Computed values

crystal, space group, method, remark, maximum zone-center phonon frequency (no LO-TO splitting) [1/cm]
orthorhombic Cu2In4PSbSe4, C222, DFT-PBEsol, without LO-TO splitting, 306
tetragonal Cd4SrY, I-4m2, DFT-HSE06, without LO-TO splitting, 168